crystal  symmetry  theory  static relative permittivity  experimental value
EuTiO3Cl  C2/m  r2SCAN and HSE06  23  -
Zn3GaRhO6  R3m  r²SCAN  10  -
AgIn3Se5  P1  r2SCAN and r2SCAN+rVV10  11  -
keatite silicon dioxide  -  r²SCAN  4  SiO2 (phase not stated): static permittivity 4 (298 K)
Gd3CuSnS7  P6_3  r2SCAN and HSE06  15  -
Bi3SbS6  P21/m  r2SCAN and r2SCAN+rVV10  68  -
RuPSe  P2_1/c  r²SCAN  26  -
Al3AsSe3  Cm  r2SCAN and r2SCAN+rVV10  9  -
Ba3Se2S  P-3m1  r2SCAN and r2SCAN+rVV10  12  -
ReBr3  R-3m  r2SCAN and r2SCAN+rVV10  6  -
zabuyelite (lithium carbonate)  C2/c  r²SCAN  5  static permittivity 4.9 (291 K, at 200 kHz)
KAg2FeV2O8  P-3  r2SCAN+U and HSE06  13  -
In2AlSb3  I-4m2  r2SCAN and r2SCAN+rVV10  15  -
orthorhombic SiP  Cmc21  r2SCAN and r2SCAN+rVV10  9  -
Pr2Mn2O3Se2  I4/mmm  r2SCAN and HSE06  24  -
Li5CrCl8  Cmmm  r2SCAN+U and HSE06  8  -